Calculated properties

Calculations on Cu3SbSe4 in P-43m with v2-sregTM yield a near-Fermi-level density of states (DOS, window half-width ≈ 0.4 eV) of 0.421 states/eV per atom.

With hybrid DFT (HSE06), we obtain for the (11-20) face of KIrF6 in R-3m (3.8 Å thick layer) an electron affinity χ of 6.29 eV.

With r2SCAN+SOC, we obtain for a neutral Ba vacancy (V_{Ba}) (7-fold site) in Ba2AgCu in P-1 (32-atom cell, chemical potentials of the pure elements) (remark: doubtful: it includes the strain energy of another functional's geometry) an E_form of 1.62 eV.

Calculations on Hg-site Ir (Ir_{Hg}) in β-HgS (sublattice concentration 1/16) with DFT (r2SCAN) (remark: doubtful: the moment doesn't fit the electron count, so bands are partly filled on this k-mesh) yield a total magnetic moment per cell of 2.037 μB and a largest single-site spin moment (m_max) of 0.979 μB.

With DFT (r2SCAN), we obtain for Ca2Pt2Ge in Fdd2 a cell volume per atom of 21.4 Å³/atom.

With HSEsol, we obtain for the (010) face of Cu2SiSeTe2 in Cmc21 (3.5 Å thick layer) a VBM depth below vacuum of 5.53 eV.

Calculations on the (110) face of Hf5Mn4Ru in P4/mmm (6.7 Å thick layer) with DFT (PBEsol) yield a near-Fermi-level density of states (DOS, window half-width ≈ 0.2 eV) of 1.139 states/eV per atom, a spin polarisation of the electronic states near the Fermi level of -49.18 % and a largest single-site spin moment (m_max) of 2.372 μB.

With DFT (PBEsol), we obtain for a neutral Mn vacancy in ScMnFe4 in F-43m (24-atom cell) a near-Fermi-level density of states (DOS, window half-width ≈ 0.4 eV) of 1.161 states/eV per atom, a spin polarisation of the electronic states near the Fermi level of 12.66 %, a total magnetic moment per cell of 33.85 μB and a largest single-site spin moment (m_max) of 3.207 μB.

Calculations on the (010) face of InGa3AlSb5 in Cm (6.6 Å thick layer) with DFT (r2SCAN) yield a VBM depth below vacuum of 4.90 eV.

Calculations on CuSn4 in Ccce with DFT (PBEsol) (remark: doubtful) yield an isotropic shear modulus μ (Hill approximation) of 17.63 GPa, a Hill-averaged Young's modulus of 48.27 GPa, a Poisson's ratio (Voigt–Reuss–Hill average) of 0.369, a longitudinal sound speed in the polycrystalline material of 3.331 km/s, a S-wave velocity of the polycrystalline material of 1.517 km/s and a θD from the mean sound velocity of 178.1 K.

With PBEsol+D3, we obtain for Ga5Al3N4P4 in Pm a calculated occupied-unoccupied gap of 0.000 eV.

Calculations on HfZr2Ru3 in P4/mmm with r2SCAN-L yield a near-Fermi-level density of states (DOS, window half-width ≈ 0.4 eV) of 0.323 states/eV per atom.

With r2SCAN+D3(BJ), we obtain for a 2D sheet of TiP2S6 in R3 (1L nanosheet) a hole effective mass (harmonic mean over directions) of 1.045 m_0.

Calculations on the (10-10) face of Sr2NiCu in P63/mmc (10.8 Å thick layer) with hybrid DFT (HSE06) yield a near-Fermi-level density of states (DOS, window half-width ≈ 0.2 eV) of 0.471 states/eV per atom.

Calculations on the (100) face of 3C-SrIrO3 (11.2 Å thick layer) with hybrid DFT (HSE06) (remark: doubtful: the cells may differ in a second way, such as a distortion that only some of them made, so their differences needn't come from the stated change) yield a near-Fermi-level density of states (DOS, window half-width ≈ 0.2 eV) of 0.363 states/eV per atom.

Calculations on the (10-10) face of YPd2Sn in P63/mmc (7.8 Å thick layer) with DFT (PBEsol) yield a WF of 3.69 eV.

Calculations on CrSi in P4/nmm with r2SCAN+SOC yield a near-Fermi-level density of states (DOS, window half-width ≈ 0.2 eV) of 0.347 states/eV per atom.

With DFT (r2SCAN), we obtain for a neutral Co vacancy (site 5 of 7) in PdCo7Si2Ge2 in Pm (24-atom cell) a near-Fermi-level density of states (DOS, window half-width ≈ 0.4 eV) of 0.670 states/eV per atom, a spin polarisation of the electronic states near the Fermi level of -42.89 %, a total magnetic moment per cell of 10.26 μB and a largest single-site spin moment (m_max) of 1.369 μB.

With hybrid DFT (HSE06), we obtain for the (001) surface of Au8Sn in I4/mmm (8.2 Å film) a WF of 4.87 eV.

With DFT (r2SCAN), we obtain for PbSn2HgTe4 in P2/m an a-axis lattice constant of 7.791 Å, a lattice constant b of 4.469 Å and a c lattice constant of 7.818 Å.

With rVV10, we obtain for SnZnTe2 in P63mc an enthalpy of formation of -0.24 eV/atom.

Calculations on the (110) face of NbCo3Al2 in P4/mmm (7.8 Å thick layer) with DFT (PBEsol) yield a WF of 4.62 eV.

Calculations on MgLa2Y in P4mm with DFT (PBEsol) yield a near-Fermi-level density of states (DOS, window half-width ≈ 0.2 eV) of 1.253 states/eV per atom, a mean carrier speed at the Fermi energy of 2.853 10⁵ m/s, an isotropic shear modulus μ (Hill approximation) of 21.27 GPa, a Hill-averaged Young's modulus of 52.63 GPa, an elastic stiffness coefficient c11 of 60.84 GPa and an elastic stiffness coefficient c12 of 10.67 GPa.

With DFT (PBEsol), we obtain for the (001) surface of Mg2La8In in C2/m (15.2 Å film) a surface energy γ of 0.95 J/m².

With MACE-MPA-0 (machine-learned potential), we obtain for Fe3PtNi2 in Pmma a cell volume per atom of 12.3 Å³/atom.

Calculations on SnCoGe in F-43m with DFT (PBEsol) yield an elastic stiffness coefficient c44 of 28.57 GPa, a Poisson's ratio (Voigt–Reuss–Hill average) of 0.368, a longitudinal sound speed in the polycrystalline material of 4.516 km/s, a S-wave velocity of the polycrystalline material of 2.063 km/s and a θD from the mean sound velocity of 269.9 K.

Calculations on the (100) face of Ga5P2As2Sb in C2 (8.9 Å thick layer) with MACE-MPA-0+D3(BJ) (machine-learned potential) yield a surface energy γ of 1.07 J/m².

With DFT (PBEsol), we obtain for FePd3Pt in Cm a cell volume per atom of 14.2 Å³/atom.

Calculations on Se-site P (P_{Se}) in MoCu3Se4 in P-43m (sublattice concentration 1/16) with hybrid DFT (HSE06) yield a near-Fermi-level density of states (DOS, window half-width ≈ 0.4 eV) of 0.456 states/eV per atom.

With DFT (r2SCAN), we obtain for O-site P (P_{O}) (4-fold site) in Ba2LaTaO6 in C2/m (sublattice concentration 1/24) a total magnetic moment per cell of 1 μB and a largest single-site spin moment (m_max) of 0.456 μB.

Calculations on the (100) face of TiGeO4 in I-4m2 (9.3 Å thick layer) with DFT (LDA) yield a VBM depth below vacuum of 7.25 eV.

Calculations on BaSrCu2O4 in P-1 with MACE-MPA-0 (machine-learned potential) yield a S-wave velocity of the polycrystalline material of 2.646 km/s and a θD from the mean sound velocity of 349.8 K.